Simulation summary

VCrGe2 (P21/c), no spin / r2SCAN meta-GGA / formation energy from the elements -0.07 eV/atom
triclinic Ni2ZrO5 (P-1, triclinic) / r²SCAN+U / computed smallest direct band-gap energy Eg,dir 1.29 eV
tetragonal Fe3Ir4Ga (P42/mmc, tetragonal) / r2SCAN meta-GGA / mass density 15.46 g/cm³ / formation energy with respect to competing phases 3 meV/atom / crystal binding energy relative to isolated atoms 5.94 eV/atom / total density of states (TDOS) at EF 0.27 per eV per atom
orthorhombic BaAg3P (Cmcm, orthorhombic) / r2SCAN meta-GGA / V/N 22.6 Å^3/atom
orthorhombic NbWCo (Imma, orthorhombic) / r2SCAN meta-GGA / magnetization M 0.00 Bohr magnetons per atom
monoclinic LaSc3Si3 (Cc, monoclinic) / r2SCAN meta-GGA (remark: the magnetic order is undecided) / maximum local magnetic moment 0.11 μB / abs((N_↑ − N_↓)/(N_↑ + N_↓)) at EF 12 % / ferromagnetic stabilization energy relative to the lowest competing magnetic order 2 meV per magnetic atom
orthorhombic Mn3H2 (Cmcm, orthorhombic) / r2SCAN meta-GGA / maximum local magnetic moment 3.91 μB / μ_0M_s 0.62 T / abs((N_↑ − N_↓)/(N_↑ + N_↓)) at EF 72 % / ferromagnetic stabilization energy relative to the lowest competing magnetic order -152.3 meV per magnetic atom
monoclinic Sr3Sc3Sb4 (C2/m, monoclinic) / r2SCAN meta-GGA / V/N 30.7 Å^3/atom
trigonal FeAlSb (P3m1, trigonal) / r²SCAN+rVV10 / mass density 5.52 g/cm³ / formation energy with respect to competing phases 57 meV/atom / crystal binding energy relative to isolated atoms 3.96 eV/atom / total density of states (TDOS) at EF 0.25 per eV per atom
monoclinic NiCo2SnO6 (C2/m, monoclinic) / r²SCAN+U+rVV10 (remark: the magnetic order is undecided) / magnetization M 0.20 Bohr magnetons per atom
trigonal FeHfNS2 (P3m1, trigonal) / r²SCAN+rVV10 / maximum local magnetic moment 3.67 μB / μ_0M_s 0.18 T / abs((N_↑ − N_↓)/(N_↑ + N_↓)) at EF 75 %
Ag2IrGa (Amm2) / r2SCAN meta-GGA / mass density 12.53 g/cm³ / formation energy with respect to competing phases 22 meV/atom / crystal binding energy relative to isolated atoms 4.12 eV/atom / total density of states (TDOS) at EF 0.27 per eV per atom